Calculated properties

Ni at the Σ9 (221)[1-10] symmetric tilt grain boundary in bcc Mo, substituting for Mo, 1.12 solute atoms per nm²; r²SCAN; smallest distance between an nickel atom and any molybdenum atom 2.36 angstrom; Bader charge of the Ni solute -0.72 e; normal expansion relative to the clean grain boundary -0.07 angstrom